DFT results

| crystal | symmetry | case | functional | remark | result |
|---|---|---|---|---|---|
| Ta3W5 | Im-3m | - | RPA@r2SCAN | - | formation energy from the elements -0.10 eV/atom |
| CoTa8 | I4/mmm | (110) face, t_film = 20.3 Å | r2SCAN | - | specific surface energy 2.68 J m-2 |
| Br2Zn | I-42d | Hg substitutional on Zn, 1/10 substitution | PBEsol+D3(BJ) | doubtful: it includes the strain energy of another functional's geometry | substitution energy 1.00 eV |
| Al2Ga3N3As2 | C2 | - | PET-OMat-S+D3(BJ) (machine-learned potential) | - | longitudinal sound speed in the polycrystalline material 6.452 km/s; shear sound speed (polycrystalline) 3.696 km/s; θ_D^el 498.9 K |
| LaP2Y | R-3m | - | PBEsol | - | C33 136.1 GPa; C44 69.47 GPa; polycrystalline Poisson's ratio ν (Hill average) 0.243; longitudinal sound speed in the polycrystalline material 5.567 km/s; shear sound speed (polycrystalline) 3.245 km/s; θ_D^el 370.1 K |
| CuNbO3 | P-1 | (010) face, t_film = 13.5 Å | r2SCAN+D3(BJ)-ATM | - | ionization energy 5.36 eV |
| AsGaIn5P5 | P3m1 | - | r2SCAN | - | cell parameter a 4.148 Å; unit-cell edge length c 20.35 Å |
| Au2BaCa2 | Cmc21 | - | HSE06 | doubtful: it includes the strain energy of another functional's geometry | formation energy from the elements -0.58 eV/atom |